Simulation summary

CuAuH2O2 (Pm), on the lattice of NaAuH2O2 by DFT-PBEsol → mean nearest-neighbour (NN) spacing 1.369 Å, mean bond length between the Cu site and its 8 nearest neighbours 2.456 Å